Computed values

Within PET-OMat-S (machine-learned potential), the yttrium scandium nitride YSc2N3 (No. 12) (+0.75% [010] uniaxial strain) is found to have a strain energy E_s of 0.673 meV per atom and a uniaxial stress σ (positive in tension) of 2.314 GPa.
the cobalt nickel oxide CoNiO2 (No. 166) (-1.2% biaxial strain parallel to (0001)) was studied in rigid-ion Morse (force field), where its strain energy E_s equals 3.153 meV per atom and its average of the two in-plane principal stresses (tension taken as positive) equals -4.576 GPa.
Within PET-OMat-S+D3(BJ) (machine-learned potential), 2H-SnS2 ((0001) in-plane biaxial strain of -3.6%, no out-of-plane cell relaxation) is found to have a strain energy E_s of 34.27 meV per atom and an average of the two in-plane principal stresses (tension taken as positive) of -7.187 GPa.
the silver tin antimonide Ag12Sn3Sb (No. 25) (+0.8% [001] uniaxial strain) was studied in PET-OMat-S (machine-learned potential), where its strain energy E_s equals 0.205 meV per atom and its uniaxial stress σ (positive in tension) equals 0.384 GPa.
SiGe3 (P3m1) (-1.5% biaxial strain in the (0001) plane) was studied in GFN1-xTB (tight binding), where its strain energy E_s equals 5.335 meV per atom and its average of the two in-plane principal stresses (tension taken as positive) equals -2.440 GPa.
alpha-Si3N4 (No. 159) (-1% biaxial strain parallel to (10-10)) was studied in SevenNet-0 (machine-learned potential), where its strain energy E_s equals 3.016 meV per atom and its average of the two in-plane principal stresses (tension taken as positive) equals -4.586 GPa.
SnSi7Ge8 (No. 115) ([001]–[100] shear strain: +3%) was studied in DFT-PBEsol, where its strain energy E_s equals 3.895 meV per atom and its shearing stress equals 1.870 GPa.
BaSrZrTiO6 (No. 25) (-0.75% [001] uniaxial strain) was studied in vdW-DF-C09, where its strain energy E_s equals 0.554 meV per atom and its uniaxial stress σ (positive in tension) equals -1.731 GPa.
Within EAM (force field), intermetallic TaW2Mo3 (No. 6) (-0.75% [100] uniaxial strain) is found to have a strain energy E_s of 0.943 meV per atom and a uniaxial stress σ (positive in tension) of -2.525 GPa.
Within DFT-PBE, the barium zirconium titanium oxide Ba2ZrTiO6 (No. 123) ((001) in-plane biaxial strain of +2.4%, no out-of-plane cell relaxation) (remark: doubtful: it includes the strain energy of another functional's geometry) is found to have a strain energy E_s of -8.888 meV per atom.
Within PET-OMat-S (machine-learned potential), CdZnSSe (P3m1) (+1% biaxial strain in the (0001) plane) is found to have a strain energy E_s of 1.461 meV per atom and an average of the two in-plane principal stresses (tension taken as positive) of 0.933 GPa.
L12 NiAu3 (uniaxially strained by +3% along [110], zero transverse strain) was studied in MACE-MPA-0 (machine-learned potential), where its strain energy E_s equals 7.646 meV per atom and its uniaxial stress σ (positive in tension) equals 4.678 GPa.
Within PET-OMat-S (machine-learned potential), Fe4CoPdNi2 (Amm2) (+1.5% biaxial strain in the (001) plane) is found to have a strain energy E_s of 3.759 meV per atom and an average of the two in-plane principal stresses (tension taken as positive) of 3.314 GPa.
the manganese platinum nitride Mn3PtN (No. 115) (-1.2% biaxial strain parallel to (001)) was studied in PET-OMat-S (machine-learned potential) (remark: doubtful), where its strain energy E_s equals 2.592 meV per atom and its average of the two in-plane principal stresses (tension taken as positive) equals -2.517 GPa.
Within CHGNet 0.3.0+D3(BJ) (machine-learned potential), Co2GeSi (No. 4) (uniaxially strained by +2% along [100], zero transverse strain) is found to have a strain energy E_s of 3.582 meV per atom and a uniaxial stress σ (positive in tension) of 4.610 GPa.
NaCl-type SnSe (-2.4% biaxial strain parallel to (110)) was studied in DFT (LDA), where its strain energy E_s equals 12.00 meV per atom and its average of the two in-plane principal stresses (tension taken as positive) equals -3.041 GPa.
Within DFT-r2SCAN, cubic LaAlO3 ((111) in-plane biaxial strain of +2%, no out-of-plane cell relaxation) is found to have a strain energy E_s of 13.83 meV per atom and an average of the two in-plane principal stresses (tension taken as positive) of 9.734 GPa.
Within GFN1-xTB (tight binding), Co4GeSi3 (No. 4) (+1% [001] uniaxial strain) is found to have a strain energy E_s of 0.658 meV per atom and a uniaxial stress σ (positive in tension) of 1.786 GPa.
Within SevenNet-0 (machine-learned potential), RbMnSb (P4/nmm) (+1.5% biaxial strain in the (001) plane) is found to have a strain energy E_s of 1.560 meV per atom and an average of the two in-plane principal stresses (tension taken as positive) of 0.490 GPa.
CdI2-type MgI2 (No. 164) (-0.8% biaxial strain parallel to (0001)) was studied in rVV10, where its strain energy E_s equals 0.801 meV per atom and its average of the two in-plane principal stresses (tension taken as positive) equals -0.472 GPa.
Within PET-OMat-S (machine-learned potential), In2Ga5P7 (R3m) (+1.5% biaxial strain in the (0001) plane, other dimensions held) is found to have a strain energy E_s of 5.078 meV per atom and an average of the two in-plane principal stresses (tension taken as positive) of 2.338 GPa.
InAlSb2 (P3m1) (+1% biaxial strain in the (0001) plane, other dimensions held) was studied in DFT-PBEsol, where its strain energy E_s equals 2.250 meV per atom and its average of the two in-plane principal stresses (tension taken as positive) equals 1.113 GPa.
LuAgS2 (I41/amd) (+1.6% biaxial strain in the (100) plane, other dimensions held) was studied in PET-OMat-S (machine-learned potential), where its strain energy E_s equals 4.706 meV per atom and its average of the two in-plane principal stresses (tension taken as positive) equals 2.087 GPa.
WMo3Se2Te6 (No. 156) (-1.5% [0001] uniaxial strain) was studied in rVV10, where its strain energy E_s equals 0.941 meV per atom and its uniaxial stress σ (positive in tension) equals -0.819 GPa.
the scandium aluminum oxide ScAlO3 (No. 12) (-1.5% biaxial strain parallel to (001)) was studied in PET-OMAD-S (machine-learned potential), where its strain energy E_s equals 4.938 meV per atom and its average of the two in-plane principal stresses (tension taken as positive) equals -5.211 GPa.
Ge3Si7 (No. 160) (+3% biaxial strain parallel to (0001)) was studied in DFT-PBE, where its strain energy E_s equals 21.64 meV per atom and its average of the two in-plane principal stresses (tension taken as positive) equals 5.200 GPa.
Si5CGe4 (R3m) (+3% uniaxial strain along [1-100], other dimensions held) was studied in PET-OMAD-S (machine-learned potential), where its strain energy E_s equals 7.603 meV per atom and its uniaxial stress σ (positive in tension) equals 4.110 GPa.
Within PET-MAD-S 1.6 (machine-learned potential), intermetallic Pd2Ni2AuIn5 (No. 6) (+2% biaxial strain parallel to (001)) is found to have a strain energy E_s of 6.141 meV per atom and an average of the two in-plane principal stresses (tension taken as positive) of 2.571 GPa.
MnP-type NiGe (+0.8% biaxial strain parallel to (001)) was studied in PET-OMAD-S (machine-learned potential), where its strain energy E_s equals 1.120 meV per atom and its average of the two in-plane principal stresses (tension taken as positive) equals 1.688 GPa.
TiSnS2Se2 (No. 8) (-2.4% [100] uniaxial strain) was studied in DFT-PBE, where its strain energy E_s equals 2.200 meV per atom and its uniaxial stress σ (positive in tension) equals -1.138 GPa.
Within MACE-MPA-0 (machine-learned potential), NbWCo6 (P-6m2) (-2.4% biaxial strain in the (0001) plane) is found to have a strain energy E_s of 22.11 meV per atom and an average of the two in-plane principal stresses (tension taken as positive) of -12.93 GPa.
Within PET-OMAD-S+D3(BJ) (machine-learned potential), Al4Se3S (No. 156) (+1% [11-20] uniaxial strain) is found to have a strain energy E_s of 0.428 meV per atom and a uniaxial stress σ (positive in tension) of 0.691 GPa.